Crystal	Case	Method	Remark	Result
amorphous 1:1:4 indium-gallium-zinc oxide	O atom (bonded to 1 Ga and 3 Zn; 3.29 Å from the defect) at an O vacancy (charge 0; the missing O was bonded to 1 In, 1 Ga and 1 Zn; nearest metals Ga at 1.4 Å, In at 1.8 Å, Zn at 2.5 Å, In at 3.5 Å and In at 3.5 Å)	HSE06 on r2SCAN geometries	such values missed their lab check; a learned potential made the glass	¹⁷O C_Q -2.30 MHz
amorphous 4:1:1 indium-gallium-zinc oxide	O atom (bonded to 1 In and 2 Zn; 3.40 Å from the defect) at an O vacancy (charge 0; the missing O was bonded to 2 In, 1 Ga and 1 Zn; nearest metals Ga at 1.3 Å, In at 2.0 Å, In at 2.4 Å, Zn at 2.5 Å and In at 3.5 Å)	HSE06 on r2SCAN geometries	such values missed their lab check; a learned potential made the glass	¹⁷O C_Q -0.94 MHz
a-InGaZnO₄ model prepared by cooling at 3 K/ps	O atom (bonded to 3 Ga; 3.73 Å from the defect) at interstitial H (charge -1; as a hydroxyl; nearest metals Ga at 2.4 Å, Zn at 2.5 Å, Ga at 2.5 Å, Zn at 2.7 Å and Zn at 2.8 Å)	LAK on r2SCAN geometries	such values missed their lab check; a learned potential made the glass; it may ionize in a larger cell; metals trap two of the electrons, and in HSE06 such forms are almost never as stable as charge +1; includes a lasting rearrangement of the glass	¹⁷O C_Q 4.93 MHz
amorphous Ga2O3	O atom (bonded to 2 Ga; to 3 Ga without the defect; 3.74 Å from the defect) at interstitial H (charge -1; as a hydroxyl; nearest metals Ga at 2.4 Å, Ga at 2.4 Å, Ga at 2.8 Å, Ga at 3.0 Å and Ga at 3.3 Å)	r²SCAN	such values missed their lab check; a learned potential made the glass; metals trap two of the electrons, and in HSE06 such forms are almost never as stable as charge +1; includes a lasting rearrangement of the glass	¹⁷O C_Q 5.05 MHz; EFG tensor asymmetry 0.60
amorphous 1:3:6 indium-gallium-zinc oxide	O atom (bonded to 1 Ga and 2 Zn; 2.60 Å from the defect) at an O vacancy holding two H (charge +2; as one H on metal and a hydroxyl; the missing O was bonded to 1 In, 1 Ga and 2 Zn; nearest metals Ga at 1.9 Å, Zn at 2.0 Å, Zn at 2.2 Å, In at 3.1 Å and Ga at 3.5 Å)	r²SCAN	such values missed their lab check; a learned potential made the glass; the sign means little, as η is near 1	¹⁷O C_Q 2.86 MHz; EFG tensor asymmetry 0.97
amorphous indium gallium oxide with an atomic In:Ga ratio of 3:1	O atom (bonded to 4 In and 1 Ga at 2.15 to 2.51 Å), defect-free, quenched sample 4	LAK on r2SCAN geometries	such values missed their lab check; a learned potential made the glass	¹⁷O C_Q 2.07 MHz
amorphous 1:1:2 indium-gallium-zinc oxide	O atom (bonded to 1 In, 1 Ga and 1 Zn; 3.29 Å from the defect) at an O vacancy (charge 0; the missing O was bonded to 2 Ga and 1 Zn; nearest metals Ga at 1.5 Å, Ga at 1.8 Å, Ga at 3.2 Å, Zn at 3.3 Å and Zn at 3.4 Å)	LAK on r2SCAN geometries	such values missed their lab check; a learned potential made the glass; includes a lasting rearrangement of the glass	¹⁷O C_Q 4.70 MHz
amorphous 2:1:2 indium-gallium-zinc oxide	O atom (bonded to 3 In and 1 Ga; 3.43 Å from the defect) at an O vacancy (charge +2; the missing O was bonded to 1 In and 2 Ga; nearest metals Ga at 2.6 Å, In at 2.7 Å, Ga at 2.8 Å, Zn at 3.3 Å and Ga at 3.3 Å)	HSE06 on r2SCAN geometries	such values missed their lab check; a learned potential made the glass	¹⁷O C_Q -4.36 MHz
amorphous In-Ga-Zn oxide (In:Ga:Zn = 2:3:1)	O atom (bonded to 1 In and 2 Ga at 1.84 to 2.21 Å), defect-free, quenched sample 2	r²SCAN	such values missed their lab check; a learned potential made the glass	¹⁷O C_Q 4.70 MHz; EFG tensor asymmetry 0.71
amorphous In-Ga-Zn oxide (In:Ga:Zn = 2:1:1)	O atom (bonded to 3 In and 1 Ga; 2.83 Å from the defect) at an O vacancy holding one H (charge -1; as H on metal; the missing O was bonded to 4 In; nearest metals In at 1.9 Å, In at 2.4 Å, In at 2.7 Å, In at 2.9 Å and In at 3.5 Å)	r²SCAN	such values missed their lab check; a learned potential made the glass; it may ionize in a larger cell; metals trap two of the electrons, and in HSE06 such forms are almost never as stable as charge +1	¹⁷O C_Q 2.48 MHz; EFG tensor asymmetry 0.73
amorphous 4:2:3 indium-gallium-zinc oxide	O atom (bonded to 2 In and 1 Zn; 3.22 Å from the defect) at an O vacancy (charge 0; the missing O was bonded to 1 In, 1 Ga and 1 Zn; nearest metals In at 1.4 Å, Zn at 1.9 Å, Zn at 2.7 Å, Ga at 3.1 Å and In at 3.4 Å)	HSE06 on r2SCAN geometries	such values missed their lab check; a learned potential made the glass	¹⁷O C_Q -3.25 MHz
amorphous 10:1:1 indium-gallium-zinc oxide	O atom (bonded to 3 In and 1 Zn; 2.98 Å from the defect) at interstitial H (charge -1; as H on metal; nearest metals Zn at 1.8 Å, In at 2.0 Å, In at 2.1 Å, Zn at 3.2 Å and In at 3.3 Å)	HSE06 on r2SCAN geometries	such values missed their lab check; a learned potential made the glass; usually not the lowest form at this charge; the sign means little, as η is near 1	¹⁷O C_Q 2.34 MHz
amorphous 2:2:1 indium-gallium-zinc oxide	O atom (bonded to 2 In and 1 Ga; 2.62 Å from the defect) at interstitial H (charge +1; as a hydroxyl; nearest metals Ga at 2.3 Å, Zn at 2.5 Å, Zn at 2.9 Å, In at 3.0 Å and In at 3.1 Å)	r²SCAN	such values missed their lab check; a learned potential made the glass	¹⁷O C_Q -3.59 MHz; EFG tensor asymmetry 0.66
amorphous 3:1:2 indium-gallium-zinc oxide	O atom (bonded to 2 In, 1 Ga and 1 Zn; 3.90 Å from the defect) at an O vacancy (charge +2; the missing O was bonded to 2 In and 1 Ga; nearest metals Ga at 2.4 Å, In at 2.6 Å, Ga at 3.2 Å, In at 3.3 Å and Zn at 3.4 Å)	HSE06 on r2SCAN geometries	such values missed their lab check; a learned potential made the glass	¹⁷O C_Q 3.42 MHz
amorphous 5:1:6 indium-gallium-zinc oxide	O atom (bonded to 3 In and 1 Zn; 3.14 Å from the defect) at an O vacancy (charge 0; the missing O was bonded to 2 In and 2 Zn; nearest metals Zn at 1.7 Å, In at 1.8 Å, In at 2.0 Å, Zn at 2.4 Å and Zn at 3.1 Å)	HSE06 on r2SCAN geometries	such values missed their lab check; a learned potential made the glass	¹⁷O C_Q -1.80 MHz
amorphous 1:3:2 indium-gallium-zinc oxide	O atom (of a hydroxyl; neighbours Zn at 1.94 Å (which has 4 O), Zn at 1.98 Å (4 O), Zn at 2.16 Å (4 O); H at 0.998 Å; 1.0 Å from the defect) at interstitial H (charge +1; as a hydroxyl; nearest metals Zn at 2.2 Å, Zn at 2.4 Å, Ga at 2.4 Å, Zn at 2.5 Å and Zn at 2.5 Å)	HSE06 on r2SCAN geometries	such values missed their lab check; a learned potential made the glass; the sign means little, as η is near 1	¹⁷O C_Q -3.86 MHz; EFG tensor asymmetry 0.94
amorphous indium gallium oxide with an atomic In:Ga ratio of 2:1	O atom (bonded to 1 In and 2 Ga; 2.87 Å from the defect) at an O vacancy (charge 0; the missing O was bonded to 1 In and 2 Ga; nearest metals In at 1.7 Å, Ga at 1.8 Å, Ga at 2.5 Å, Ga at 3.3 Å and In at 3.4 Å)	LAK on r2SCAN geometries	such values missed their lab check; a learned potential made the glass; includes a lasting rearrangement of the glass	¹⁷O C_Q 4.49 MHz
amorphous indium gallium oxide with an atomic In:Ga ratio of 1:1	O atom (bonded to 2 In and 1 Ga; 3.29 Å from the defect) at interstitial H (charge -1; as a hydroxyl; nearest metals Ga at 2.5 Å, In at 2.6 Å, In at 2.8 Å, In at 2.9 Å and In at 3.0 Å)	LAK on r2SCAN geometries	such values missed their lab check; a learned potential made the glass; metals trap two of the electrons, and in HSE06 such forms are almost never as stable as charge +1; includes a lasting rearrangement of the glass	¹⁷O C_Q 3.97 MHz
amorphous In-Zn oxide (In:Zn = 1:3)	O atom (bonded to 1 In and 3 Zn; 3.28 Å from the defect) at an O vacancy (charge 0; the missing O was bonded to 2 In and 2 Zn; nearest metals Zn at 1.6 Å, In at 2.0 Å, Zn at 2.2 Å, In at 2.6 Å and Zn at 2.7 Å)	r²SCAN	such values missed their lab check; a learned potential made the glass; it may ionize in a larger cell; the sign means little, as η is near 1	¹⁷O C_Q -2.37 MHz; EFG tensor asymmetry 0.91
amorphous 2:1:3 indium-gallium-zinc oxide	O atom (bonded to 2 In and 1 Ga; 2.55 Å from the defect) at an O vacancy holding two H (charge 0; as two H on metals; the missing O was bonded to 1 In, 1 Ga and 2 Zn; nearest metals Ga at 1.9 Å, Zn at 2.1 Å, Zn at 2.1 Å, In at 2.4 Å and Zn at 3.3 Å)	LAK on r2SCAN geometries	such values missed their lab check; a learned potential made the glass	¹⁷O C_Q 4.59 MHz
amorphous indium zinc oxide with an atomic In:Zn ratio of 2:1	O atom (bonded to 2 In and 1 Zn; 3.87 Å from the defect) at an O vacancy (charge 0; the missing O was bonded to 3 In; nearest metals In at 1.7 Å, In at 1.8 Å, In at 2.8 Å, In at 3.3 Å and In at 3.7 Å)	HSE06 on r2SCAN geometries	such values missed their lab check; a learned potential made the glass	¹⁷O C_Q 5.10 MHz
amorphous Ga-Zn oxide (Ga:Zn = 2:1)	O atom (bonded to 3 Ga; 3.24 Å from the defect) at an O vacancy (charge 0; the missing O was bonded to 2 Ga and 1 Zn; nearest metals Ga at 1.5 Å, Ga at 1.7 Å, Zn at 2.2 Å, Ga at 3.2 Å and Ga at 3.3 Å)	LAK on r2SCAN geometries	such values missed their lab check; a learned potential made the glass	¹⁷O C_Q 5.18 MHz
am-In₂O₃	O atom (bonded to 3 In; 2.83 Å from the defect) at an O vacancy (charge +2; the missing O was bonded to 3 In; nearest metals In at 2.4 Å, In at 2.6 Å, In at 2.8 Å, In at 3.8 Å and In at 3.9 Å)	HSE06 on r2SCAN geometries	such values missed their lab check; a learned potential made the glass	¹⁷O C_Q 5.73 MHz